First-principles data

Task: estimate the PBE result for Co on the Cu site (Co_{Cu}) (12-fold site) in cuprostibite (dicopper antimonide) (doped at 1 in 16, biaxially strained by -1.5% in the (001) plane).
Answer: lattice constant a 3.972 Å, lattice constant c 6.195 Å, mean distance from the doped site to its 12 nearest neighbours 2.688 Å and change in volume per atom -0.683 %

Q: What does LDA give for tetragonal Hf4CN2 [I4/mmm, #139]?
A: The lattice constant a is 4.476 Å, the lattice constant c is 9.088 Å, the density is 13.76 g/cm³, the mean distance to the nearest neighbour is 2.210 Å and the shortest distance between two atoms is 2.171 Å.

Task: estimate the PBE result for Cd on the In site (Cd_{In}) (next to 6 Sb) in orthorhombic InSb (indium monoantimonide) [Cmcm, #63] (substituted fraction x = 1/12).
Answer: lattice constant a 6.128 Å, lattice constant b 6.189 Å, lattice constant c 18.61 Å, mean distance from the doped site to its 6 nearest neighbours 3.158 Å and change in volume per atom -0.285 %

Q: What does PBE give for Cr on the vanadium site (Cr_{V}) in C15 ZrV2 [Fd-3m, #227] (substituted fraction x = 1/16)?
A: The lattice constant a is 7.347 Å, the mean distance from the doped site to its 6 nearest neighbours is 2.502 Å and the change in volume per atom is -0.503 %.